Task: estimate the DFT (PBEsol) result for trigonal NaLiZrF₆ (space group P312).
Answer: static relative permittivity 9